DFT results

boron nitride (P-6m2, hexagonal)
functional: LDA
conduction-band effective mass: 0.72 mₑ

ZnBi2Te4 (zinc bismuth telluride), 2D slab, under an in-plane biaxial strain of +3.6%
functional: LDA
conduction-band effective mass: 0.08 mₑ

Zn6SeSTe4 (P3, trigonal)
functional: LDA
conduction-band effective mass: 0.11 mₑ

PbGe5C6 (P3m1, trigonal), at the lattice parameters of PbSi5C6
functional: PBEsol
conduction-band effective mass: 0.40 mₑ